Calculated properties

PBEsol gives the (100) surface of Ti2Ir3Zn (space group C2/m) a surface formation energy of 2.53 J/m^2. r²SCAN+rVV10 predicts that an Ag3ScSb2S6(10-11) slab (space group R3) has a surface formation energy of 0.44 J/m^2. r²SCAN+rVV10 predicts that the (010) surface of Cu2CdSiS4 (space group Pmn21) has a surface formation energy of 0.39 J/m^2. r2SCAN predicts that a Sc2Hf2ZrSi3(011) slab (space group Cmcm) has a surface formation energy of 1.76 J/m^2. r²SCAN+rVV10 gives a Na2GeSe3(010) slab (space group Cmc2_1) a surface formation energy of 0.31 J/m^2. r2SCAN gives a SrCu15ZnGa8Al7Te32(110) slab (space group P1) a surface formation energy of 0.35 J/m^2. r2SCAN predicts that the (110) surface of KLa2InO5 (space group I4/mcm) has a surface formation energy of 0.91 J/m^2. r2SCAN gives an ordered In1.25Ga0.75O3(0001) slab (space group P6_3/mmc) a surface formation energy of 1.20 J/m^2. r²SCAN+rVV10 predicts that the (021) surface of Bi6ThTcO8(NO3)8 (space group Cm) has a surface formation energy of 0.11 J/m^2. r2SCAN predicts that a Cu6Ge(10-10) slab (space group R-3m) has a surface formation energy of 1.41 J/m^2. r2SCAN predicts that the (11-1) surface of SrMgCdP2 (space group P21/m) has a surface formation energy of 0.56 J/m^2. r2SCAN gives a ScHf5Pd16Si7(001) slab (space group I4mm) a surface formation energy of 1.81 J/m^2. r²SCAN+rVV10 predicts that a NaMgAl13Te20(1-10) slab (space group P1) has a surface formation energy of 0.32 J/m^2. r²SCAN+rVV10 gives a BaAl2Te4(010) slab (space group P2/m) a surface formation energy of 0.47 J/m^2. r2SCAN predicts that a Rb3Nd3SeS5(0001) slab (space group P6_3) (another cut) (remark: may be polar) has a surface formation energy of 1.01 J/m^2. r2SCAN predicts that a LiTiSiO4(001) slab (space group P4_122) has a surface formation energy of 1.33 J/m^2. r2SCAN gives a Zr5Ge2(42-1) slab (space group C2/c) a surface formation energy of 1.76 J/m^2. r2SCAN predicts that a Sc2CuAl3(11-23) slab (space group R-3m) has a surface formation energy of 1.52 J/m^2. PBEsol predicts that a Ni2Ge(0001) slab (space group P-62m) (no spin) has a surface formation energy of 1.78 J/m^2. r2SCAN predicts that a Ca5YGe3(111) slab (space group Cccm) has a surface formation energy of 0.76 J/m^2. r2SCAN predicts that an InGa2N3(110) slab (space group Cmc2_1) has a surface formation energy of 1.77 J/m^2. r2SCAN predicts that a Cu3CrS4(100) slab (space group P-43m) has a surface formation energy of 0.52 J/m^2. r2SCAN gives an orthorhombic NiGe(210) slab (no spin) a surface formation energy of 1.44 J/m^2. r2SCAN predicts that the (10-14) surface of Sc2PS (space group R-3m) has a surface formation energy of 0.75 J/m^2.